{"compound": "Al₃PtFe₂", "space_group": "P4/mmm", "system": "under uniaxial strain of +1% in the [100] direction", "method": "LDA", "calculated band gap [eV]": 0.00}
{"compound": "TiHf₄N₄", "space_group": "I4/m", "method": "HSE12s", "calculated band gap [eV]": 0.00}
{"compound": "In₄Rh₂IrBa", "space_group": "R-3m", "system": "+3% (11-20) biaxial strain", "method": "r2SCAN", "calculated band gap [eV]": 0.00}
{"compound": "wurtzite CdSe", "system": "+2.25% shear deformation between [11-20] and [0001]", "method": "HSE06", "calculated band gap [eV]": 1.50, "experiment": "unstrained CdSe (wurtzite, P63mc): band gap 1.73 eV"}